Computed values

Task: estimate the r²SCAN result for Ag_{i} in β-Si3N4 (charge -1) (remark: such values missed their lab check).
Answer: initial-state N 1s core-level binding energy shift relative to the pristine crystal for an atom 4.3 Å from the defect center -0.72 eV, initial-state N 1s BE shift vs. the perfect crystal (avg. of 2 atoms, 4.7 Å from defect center) -0.48 eV and initial-state N 1s core-level binding energy shift relative to the pristine crystal for an atom 5.3 Å from the defect center -0.50 eV